Computed values

PBEsol predicts that Mg2Sn2Se3Te (Cm, No. 8) (-3% (100) biaxial strain, out-of-plane dimension fixed) (remark: doubtful: the gap is so narrow that the bands may be crossed or inverted) has a calculated bandgap of 0.14 eV.
HSE06 predicts that ScInBiO2 (I4mm) (-2.4% biaxial strain in the (001) plane) has a calculated bandgap of 0.00 eV.
TASK predicts that BeZnI2Br2 (C2, No. 5) has a calculated bandgap of 5.17 eV.
vdW-DF-cx gives PdCuO2 (C2/m, No. 12) a calculated bandgap of 0.00 eV.
DD-RSH-CAM+SOC predicts that BiSbTi4O11 (Cm, No. 8) has a calculated bandgap of 3.81 eV.
HSE06 predicts that Ru4Zn3NiP4 (P-43m, No. 215) has a calculated bandgap of 0.00 eV.
HSE06@PBE predicts that MgCdSSe (P3m1, No. 156) (at 3 GPa) has a calculated bandgap of 2.84 eV.
HSE06 gives full-Heusler TiRu2Ga a calculated bandgap of 0.00 eV.
r²SCAN+rVV10 gives VIr5 (P4/mmm, No. 123) (at the lattice parameters of VPt5) a calculated bandgap of 0.00 eV.
HSE06 gives HfOsP (P-62m) (on the lattice of TiOsP) a calculated bandgap of 0.00 eV. In the lab, unstrained HfOsP (Fe2P type, P-62m) shows a band gap of 0 eV (a metal, no gap).
B3PW91 predicts that SiSn (P-6m2, No. 187) (+1.6% (0001) biaxial strain, out-of-plane dimension fixed) has a calculated bandgap of 0.83 eV.
r²SCAN+SOC predicts that WRu5 (P-62m) has a calculated bandgap of 0.00 eV.
HSE06 predicts that Sn2GeSi (C2, No. 5) (+1.2% strain applied along the [100] axis) has a calculated bandgap of 0.36 eV.
HISS predicts that WTe3Se8 (R-3m, No. 166) (at 3 GPa) has a calculated bandgap of 0.00 eV.
LDA gives hexagonal La2O3 (P-3m1, No. 164) (-0.75% strain applied along the [1-100] axis) a calculated bandgap of 3.72 eV. Experiment gives unstrained La2O3 (P-3m1) a band gap of 6.0 eV.
HISS gives Mg3Sc4Ta (P4/mmm, No. 123) a calculated bandgap of 0.00 eV.
HSE06 predicts that K5AuBi2 (R-3m) has a calculated bandgap of 0.74 eV.
HSE06 gives Bi2TaNbO8 (P2) a calculated bandgap of 3.48 eV.
HSE06 gives ScHfTi2N4 (P2/m, No. 10) a calculated bandgap of 0.00 eV.
BEEF-vdW predicts that TaMo3Se7Te (P3m1, No. 156) (at 1.5 GPa) has a calculated bandgap of 0.00 eV.
HSE06 predicts that alpha-CdP2 (+2.4% (001) biaxial strain, out-of-plane dimension fixed) has a calculated bandgap of 2.08 eV. Experiment gives unstrained CdP2 (phase not stated) a band gap of 1.93 eV (approximate).
HSE06 predicts that Sr5CaAg4In2 (C2/m) has a calculated bandgap of 0.00 eV.
HSE06 gives MgCrCl6 (R-3, No. 148) (remark: doubtful) a calculated bandgap of 0.46 eV.
DD-r²SCANH predicts that InAlN2 (Pmn21) has a calculated bandgap of 2.54 eV. In the lab, Al0.5In0.5N (alloy, wurtzite, P63mc) shows an optical gap of 2.56 eV (film, sputtered on sapphire, degenerate n-type 10^20-10^21 cm-3, Burstein-Moss shifted).